Crystal	Space group	Case	Functional	Frequency below which heat is carried (50%) [cm-1]	Frequency below which heat is carried (90%) [cm-1]
AgGaSiSe4	I-4	at 600 K	r²SCAN+rVV10	25	77